KLaAg2I6 (No. 146); r2SCAN (remark: doubtful); hole mass (harmonic mean over directions): 1.063 m_e
Ag2BiGaTe4 (I-4); PBEsol; hole mass (harmonic mean over directions): 0.462 m_e; elastic constant C11: 51.93 GPa; elastic constant C12: 38.76 GPa; elastic constant C13: 39.51 GPa; elastic constant C33: 54.18 GPa
Hf2ZrSSe5 (No. 156); r2SCAN+D3(BJ); hole mass (harmonic mean over directions): 0.287 m_e
BaSrCdB2O6 (No. 8); r2SCAN (remark: doubtful); hole mass (harmonic mean over directions): 1.445 m_e